r²SCAN+rVV10 gives Sr3SiO (Imma) a density of 4.03 g/cm³.
DFT (r2SCAN) predicts that Sc4P3Se (#65) has a mean Bader charge (Sc) of 1.70 e, a mean Bader charge (P) of -1.80 e and a mean Bader charge (Se) of -1.39 e.